Computed values

formula	system	functional	result
tetragonal (P42/nmc) phase of Hf0.75Zr0.25O2 doped with Mg on 3.12% of cation sites, with 1.56% of the O sites vacant for charge compensation	zero stress, one Hf23Zr8MgO63 special quasirandom structure (SQS)	r2SCAN+rVV10	Z*(Mg), mean 2.29 e; Z*(Hf), mean 5.26 e; Z*(Zr), mean 5.34 e; Z*(O), mean -2.63 e
polar orthorhombic Hf0.25Zr0.75O2 (space group 29) with cation-site Mg at 6.25% and compensating O vacancies on 3.12% of the O sublattice	zero stress, one Zr23Hf7Mg2O62 special quasirandom structure (SQS)	r2SCAN+rVV10	Z*(Mg), mean 2.28 e; Z*(Zr), mean 5.29 e; Z*(Hf), mean 5.20 e; Z*(O), mean -2.62 e